First-principles data

Task: estimate the HSE06 result for Sr2As2O7 (P-1, No. 2).
Answer: computed minimum direct band gap 5.42 eV

Q: What does r2SCAN+DMFT at 600 K with a fixed double counting, paramagnetic give for antiperovskite Mn3ZnN (Pm-3m) (double counting: fixed, kelvin: 600)?
A: The PM-state E_gap (DMFT) is 0.0 eV and the largest DMFT instantaneous on-site magnetic moment (z component) is 3.01 Bohr magnetons.

Task: estimate the r2SCAN result for Ti2NiAl (I4/mmm).
Answer: computed band gap 0.0 eV

Task: estimate the r2SCAN+rVV10 result for La2ZrN (Immm, No. 71).
Answer: net spin moment 0.0 Bohr magnetons per atom